DFT results

Q: What does DFT (PBEsol) give for a sheet of NbSnPtS6 (remark: doubtful)?
A: The work function is 5.05 eV.